First-principles data

LDA run on ScCo4Al8 [I4/mmm], neutral Al-on-Co antisite, 26-atom cell, from the pure elements (remark: doubtful: it includes the strain energy of another functional's geometry) finished: E_form = 1.00 eV
PET-OMat-S (machine-learned potential) run on HfZrCTe [P63mc, #186], neutral hafnium on the zirconium site (HfZr), 32-atom cell, from the pure elements finished: E_form = 0.17 eV
MACE-MPA-0 (machine-learned potential) run on Ag9In2Ga [P4/mmm], neutral In interstitial, 24-atom cell, from the pure elements finished: E_form = 3.03 eV
PET-OMat-S (machine-learned potential) run on Sc6As5Te [C2/m, #12], neutral tellurium on the arsenic site (TeAs) (site 1 of 3), 36-atom cell, from the pure elements finished: E_form = 0.51 eV
HSE06 run on Ge5Si7 [P2, #3], neutral germanium vacancy defect (VGe) (site 3 of 3), 48-atom cell, Ge-rich (remark: doubtful: it includes the strain energy of another functional's geometry) finished: E_form = 4.17 eV
mBEEF run on Be2Hg5Te7 [Cm], neutral Te vacancy (site 1 of 7), 42-atom cell, from the pure elements (remark: doubtful: it includes the strain energy of another functional's geometry) finished: E_form = 1.49 eV
r2SCAN run on Y6RuIn2 [P-62m], neutral In-on-Y antisite (13-fold site), 54-atom cell, from the pure elements finished: E_form = -0.25 eV
PBEsol run on NiCu2Al [Cm, #8], neutral copper on the nickel site (CuNi), 36-atom cell, from the pure elements finished: E_form = 0.27 eV
r²SCAN+D3(BJ)-ATM+SOC run on Pd6Sn2P [P31m, #157], neutral palladium vacancy defect (VPd) (10-fold site), 27-atom cell, from the pure elements (remark: doubtful: it includes the strain energy of another functional's geometry) finished: E_form = 1.30 eV
r²SCAN+rVV10 run on Mn2AlSi [P4/mmm], neutral Al vacancy, 32-atom cell, from the pure elements (remark: doubtful: it includes the strain energy of another functional's geometry) finished: E_form = 0.85 eV
mBEEF run on Pt8In2P [P4/mmm, #123], neutral phosphorus on the platinum site (PPt) (site 3 of 3), 33-atom cell, from the pure elements (remark: doubtful: it includes the strain energy of another functional's geometry) finished: E_form = 1.66 eV
WC run on InAl3P2As2 [Pm, #6], neutral aluminum vacancy defect (VAl) (site 2 of 3), 32-atom cell, from the pure elements (remark: doubtful: it includes the strain energy of another functional's geometry) finished: E_form = 3.28 eV